- cubic diamond (carbon), gold on a lattice site, charge 0, spin 3/2, about Td symmetry, nucleus: C with 4 C at 1.52 to 1.55 Å, 3.94 Å from the atom with the most spin, mean of 12 alike: r²SCAN on HSE06 geometries (remark: in a test radical the isotropic part was over 25% off the all-electron value) ¹³C Fermi contact term a 13.0 MHz, dipolar part of the ¹³C hyperfine interaction, (A∥ − A<sub>iso</sub>)/2 1.46 MHz
- 3C-SiC [F-43m], vanadium (V, which isn't a vacancy) on Si's site, 3C polytype, charge -1, spin 1, about Td symmetry, nucleus: C with 4 Si at 1.88 to 1.90 Å, 3.61 Å from the atom with the most spin, mean of 12 alike: DFT-HSE06 ¹³C Fermi contact term a -0.08 MHz, dipolar part of the ¹³C hyperfine interaction, (A∥ − A<sub>iso</sub>)/2 0.43 MHz, Voronoi atomic spin population ρ 0.000 electrons
- baddeleyite-type hafnium oxide, carbon–magnesium complex (C<sub>O</sub>–Mg<sub>Hf</sub>), charge -1, spin 1/2, on the O site with 3 Hf at a mean 2.08 Å, about C1 symmetry, nucleus: C with 1 O at 1.39 Å, 2 Hf at 2.21 to 2.47 Å and 1 Mg at 2.34 Å, part of the defect and with the most spin: DFT-HSE06 (remark: this charge is never the stable one) ¹³C Fermi contact term a 63.4 MHz, dipolar part of the ¹³C hyperfine interaction, (A∥ − A<sub>iso</sub>)/2 59.3 MHz, Voronoi atomic spin population ρ 0.648 electrons, net s-electron spin within the atom's projector augmented-wave sphere 0.020 electrons, site-projected net spin of p character (PAW sphere) 0.328 electrons